Calculated properties

formula, symmetry, system, theory, remark, result
the reaction Ni(CH2CHCH2)(Cp)* → Ni(CH2CHCH)(Cp)* + H* on Si-terminated NiSi2(111) precovered with 5.2 CH2CHCH2 per nm², -, 1.15 nm² cell, harmonic transition-state theory on rev-vdW-DF2, "this method missed its lab check on clean surfaces' barriers; the layer has a lower arrangement that the search missed; the surface itself rearranges; counts from the reactant's rearranged layer; the top may be too high, as its layer is in a higher form than the reactant's; the search may have missed a lower arrangement of the layer; may be too fast, as any rise to the separated fragments isn't counted", "log10(reaction probability per collision from the gas) at 300 °C, site blocking by the layer ignored -15.9"
zinc-blende InP, F-43m, "P on In's site next to Sn on In's site, charge +1, Cs symmetry, local vibrational mode: the 6th highest of 11, mostly of atoms other than the defect's P, in a phonon gap", r²SCAN, "its lab check passed, but had no case like this", harmonic vibrational wavenumber 270 cm⁻¹
Ag, Fm-3m, "in shear on (001) along [110], other stresses relaxed", r²SCAN, -, true shear stress at a shear strain of 1.4% 0.58 GPa; true shear stress at a shear strain of 3.5% 1.44 GPa; true shear stress at a shear strain of 7% 2.79 GPa; true shear stress at a shear strain of 10.5% 3.75 GPa
silicon vacancy (V_Si) near the interface of SiO2 with (110)-oriented Si0.75Ge0.25 coherently strained to silicon, -, "2.9 Å deep in Si0.75Ge0.25 from interface 1, site coordinated by 2 Ge and 2 Si", HSE06, one site in one model; the carrier is trapped on other atoms nearby, "total spin magnetisation in charge state -1 1 Bohr magnetons; minimum Si-Ge distance across the vacancy (q = -1) 2.66 Å; highest Hirshfeld atomic spin density, on Si, q = -1 0.41 Bohr magnetons"